DFT results

| formula | symmetry | system | theory | remark | result | measured |
|---|---|---|---|---|---|---|
| TiRu2Al | P4/mmm, tetragonal | neutral antisite ruthenium on the aluminum sublattice, 32-site supercell | r²SCAN | doubtful: the average over energy may be far from the value at the Fermi level itself, and can even change the other way | average DOS within approximately ±0.4 eV of the Fermi level 0.536 states/eV per atom | - |
| TaCr2(10-10) surface | P6_3/mmc, hexagonal | 8.4-Å-thick slab | PBEsol | doubtful | average nearest-neighbor distance 2.448 Å; slab thickness d between the centres of the outermost atoms 6.933 Å; shortest interatomic distance 2.209 Å | - |
| fcc copper | - | platinum substitutional, 1/27 substitution | r²SCAN+rVV10 | - | average DOS within approximately ±0.4 eV of the Fermi level 0.266 states/eV per atom | - |
| YbSi | Cmcm, orthorhombic | - | r²SCAN | - | unit-cell edge length a 4.492 Å; unit-cell parameter b 10.54 Å; lattice parameter c 3.869 Å; D_calc 7.295 g cm⁻³; average nearest-neighbor distance 2.738 Å; shortest interatomic distance 2.425 Å | a = 4.19, c = 3.77 Å (on the paper's own axes), density = 8.169 g/cm³ (X-ray) |
| LuGa3 | Pm-3m, cubic | tantalum atom occupying a lutetium lattice site, x_Ta = 25% | rSCAN | doubtful: the k-mesh, or the interpolation on it, may be too coarse | average DOS within approximately ±0.4 eV of the Fermi level 0.313 states/eV per atom | - |
| rock-salt hafnium mononitride(001) surface | - | 6.8-Å-thick slab | PW91 | - | average DOS within approximately ±0.2 eV of the Fermi level 0.337 states/eV per atom | - |
| low kalsilite (KAlSiO4) | - | antimony atom occupying a silicon lattice site, 1/6 substitution | r²SCAN | doubtful | energy of substitution 6.86 eV | - |
| rutile-type silicon dioxide(001) surface | - | 5.4-Å-thick slab | PBEsol | - | electron affinity χ 3.67 eV | SiO2 (amorphous): electron affinity = 0.9 eV (300 K, approximate) |
| HfTa2MoW2C6 | Pm | - | PBE | - | average DOS within approximately ±0.4 eV of the Fermi level 0.378 states/eV per atom | - |
| W3Mo2(010) surface | Fmmm, orthorhombic | 6.7-Å-thick slab | r²SCAN | - | work function Φ 4.86 eV | - |
| InAl2As3(100) surface | I-4m2, tetragonal | 8.2-Å-thick slab | PBE0@PBE | - | ionisation energy 5.90 eV | - |
| InSbTe3 | C2/m, monoclinic | two-dimensional (2D) nanosheet, 2L | LDA | - | work function Φ 5.11 eV | - |